Q: What does PET-OMat-S (machine-learned potential) give for a NbRuCoAl(110) slab (space group P4mm) (6.5 Å film)?
A: The γ_surf is 1.97 J m⁻².

Task: estimate the SevenNet-l3i5 (machine-learned potential) result for a ZrSiC₂(112̄0) slab (space group R3m) (6.6 Å film).
Answer: γ_surf 1.03 J m⁻²